Ge on Al's site next to Mg on Al's site in wurtzite AlN (space group P63mc) (charge -1, spin 1/2, about C1 symmetry, nucleus: N with 3 Al at 1.87 to 1.89 Å and 1 Ge at 2.00 Å, 2.0 Å from the atom with the most spin) was studied in PBEsol on HSE06 geometries (remark: this charge is never the stable one), where its isotropic ¹⁴N hyperfine coupling a equals 67.6 MHz, its axial ¹⁴N hyperfine coupling b (A∥ = a + 2b) equals 4.54 MHz, its quadrupole coupling eQVzz/h of ¹⁴N equals 1.54 MHz and its net spin on the atom (in its Voronoi cell) equals 0.115 electrons.